DFT results

formula	space group	system	functional	surface energy per unit area [J/m^2]
AgInTeSe	Cc, No. 9	(010) facet, outermost layer Ag, subsurface InTeSe	r²SCAN+rVV10	0.4
NdFeO₃	Pnma, No. 62	(100) facet, outermost layer 2 O, subsurface Nd	r²SCAN+U	1.3
TlGaTe₂	I4/mcm, No. 140	(101) facet, outermost layer Te, subsurface TlGa	r²SCAN+rVV10	0.5
Ba₂CaPt₇B₂	R-3m, No. 166	(0001) facet, outermost layer a half layer of Pt, subsurface Ba	r²SCAN	0.8
merwinite (Ca₃MgSi₂O₈)	-	(100) facet, outermost layer O (out of CaO₂), subsurface CaO (out of CaO₂) and Si	r²SCAN	1.2
Sr₂Pt₂Cd	Immm, No. 71	(011) facet, outermost layer a half layer of Cd, subsurface Pt	r²SCAN	0.7
SmSbTe	P4/nmm	(101) surface, ending in Te over Sb	r²SCAN+rVV10	0.8
Ti₆In₂N	P-3m1, No. 164	(10-10) facet, outermost layer TiIn, subsurface 2 Ti	r²SCAN	1.6
pyrite-type SnO2	Pa-3	(110) surface, ending in O over Sn2O2	r²SCAN	1.7
Sr2InNbO6	P21/c	(010) surface, ending in O over O	r²SCAN	1.4
luberoite (Pt₅Se₄)	-	(10-1) facet, outermost layer Se, subsurface Pt, Se and Pt	r²SCAN	0.9
SrGa₂Te₄	Cccm, No. 66	(010) facet, outermost layer a half layer of Sr, subsurface Te	r²SCAN+rVV10	0.5
LaRu₃Si₂	P6/mmm, No. 191	(0001) facet, outermost layer a half layer of Ru, subsurface LaSi₂	r²SCAN	2.2
MgTaCoIr	F-43m	(110) surface, ending in MgTaCoIr over MgTaCoIr	r²SCAN	2.3
WO(PO₄)	Pna2₁, No. 33	(100) facet, outermost layer O, subsurface P	r²SCAN+U	1.1
double perovskite Bi₂NiMnO₆	P2₁/c, No. 14	(010) facet, outermost layer O, subsurface O	r²SCAN+U	1.0